Task: estimate the r2SCAN meta-GGA result for Ti2MoZr6N3 [C2/m].
Answer: a-axis length 5.236 Å, lattice parameter b 10.08 Å, c-axis lattice parameter 7.751 Å, ρ_calc 6.408 g/cc, mean nearest-neighbor separation 2.127 Å and conventional unit-cell parameter β 98.22 deg

Task: estimate the r2SCAN meta-GGA result for Ga7P3As4 [R3m].
Answer: a-axis length 3.941 Å, c-axis lattice parameter 67.60 Å, ρ_calc 4.825 g/cc and mean nearest-neighbor separation 2.398 Å

Q: What does r2SCAN meta-GGA give for In4PAsSb2 [Amm2]?
A: The a-axis length is 4.439 Å, the lattice parameter b is 8.879 Å, the c-axis lattice parameter is 12.59 Å, the ρ_calc is 5.414 g/cc and the mean nearest-neighbor separation is 2.672 Å.

Q: What does r2SCAN meta-GGA give for CaO3 [Aea2] (biaxially strained by +1.5% in the (001) plane)?
A: The a-axis length is 5.741 Å, the lattice parameter b is 6.171 Å, the c-axis lattice parameter is 5.530 Å, the ρ_calc is 2.986 g/cc, the mean nearest-neighbor separation is 1.683 Å and the distance from calcium to the closest atom in its first coordination shell is 2.390 Å.

Q: What does HSE06+D3 give for ZrS2Br2 [C2/m] (biaxially strained by -1% in the (001) plane)?
A: The a-axis length is 6.685 Å, the lattice parameter b is 11.93 Å, the c-axis lattice parameter is 7.195 Å, the ρ_calc is 3.905 g/cc, the mean nearest-neighbor separation is 2.410 Å and the distance from sulfur to the closest atom in its first coordination shell is 2.036 Å.

When ZnMoO4 (P-1) is measured, the density is 4.34 g/cm³.
Q: What does r2SCAN meta-GGA give for zinc molybdate [I4_1/a]?
A: The a-axis length is 4.789 Å, the ρ_calc is 5.550 g/cc, the mean nearest-neighbor separation is 1.827 Å, the distance from oxygen to the closest atom in its first coordination shell is 1.786 Å and the largest O–ligand distance in the first coordination shell is 1.786 Å.

Task: estimate the r2SCAN meta-GGA result for GaAl3AsSb3 [P3m1] (uniaxial [0001] strain of -1.2%).
Answer: a-axis length 4.282 Å, c-axis lattice parameter 13.91 Å, ρ_calc 4.442 g/cc, mean nearest-neighbor separation 2.586 Å, distance from aluminum to the closest atom in its first coordination shell 2.461 Å and largest Al–ligand distance in the first coordination shell 2.658 Å

Task: estimate the r2SCAN meta-GGA result for Zn3TeS2 [I2_12_12_1].
Answer: a-axis length 4.001 Å, lattice parameter b 6.723 Å, c-axis lattice parameter 18.07 Å, ρ_calc 5.300 g/cc, mean nearest-neighbor separation 2.434 Å and distance from zinc to the closest atom in its first coordination shell 2.382 Å

Task: estimate the HSE06 hybrid DFT result for Sr4GeS5 [I4] (at a pressure of 1 GPa).
Answer: a-axis length 9.339 Å, c-axis lattice parameter 5.959 Å, ρ_calc 3.728 g/cc, mean nearest-neighbor separation 2.807 Å, distance from sulfur to the closest atom in its first coordination shell 2.359 Å and largest S–ligand distance in the first coordination shell 3.030 Å

Task: estimate the r2SCAN meta-GGA result for Hf2N2S [P6_3/mmc].
Answer: a-axis length 3.581 Å, c-axis lattice parameter 12.79 Å, ρ_calc 9.751 g/cc and mean nearest-neighbor separation 2.251 Å

Q: What does r2SCAN meta-GGA give for CsLiMgS2 [I-4m2]?
A: The a-axis length is 4.190 Å, the c-axis lattice parameter is 14.15 Å, the ρ_calc is 3.051 g/cc and the mean nearest-neighbor separation is 2.711 Å.

Q: What does HSE06 hybrid DFT give for MgSbS2Br [C2/m]?
A: The a-axis length is 12.80 Å, the lattice parameter b is 3.827 Å, the c-axis lattice parameter is 9.769 Å, the ρ_calc is 4.029 g/cc, the mean nearest-neighbor separation is 2.536 Å and the conventional unit-cell parameter β is 91.63 deg.